{"formula": "glassy TiSi2O6", "case": "one CH4 molecule", "xc": "r2SCAN+rVV10", "remark": "not checked against measurements; a learned potential made the glass; in some cells a lower path may be missing, or counted from a lower form of the glass", "overall diffusion barrier along the optimal minimum-energy path (MEP) through the glass, referenced to the lowest-energy site (5-cell median) [eV]": 1.90, "migration energy E_m including zero-point energy (highest point of the easiest path across the glass, relative to the most stable site, 5-cell median) [eV]": 2.01}